Computed values

O vacancy with added 2 F near the interface of orthorhombic Hf0.5Zr0.5O2(100) on amorphous SiO2, in orthorhombic Hf₀.₅Zr₀.₅O₂, 0.7 Å from interface 1; r²SCAN (remark: one site in one model; not checked against measurements); binding energy (positive if bound) relative to 2 separate atoms of interstitial F 3.5 Å into the orthorhombic Hf0.5Zr0.5O2 (Fermi level at the VBM of orthorhombic Hf0.5Zr0.5O2) -1.07 eV; binding energy (positive if bound) relative to 2 separate atoms of interstitial F 3.5 Å into the orthorhombic Hf0.5Zr0.5O2 (Fermi level at mid-gap of orthorhombic Hf0.5Zr0.5O2) 3.00 eV; binding energy (positive if bound) relative to 2 separate atoms of interstitial F 3.5 Å into the orthorhombic Hf0.5Zr0.5O2 (Fermi level at the CBM of orthorhombic Hf0.5Zr0.5O2) 1.79 eV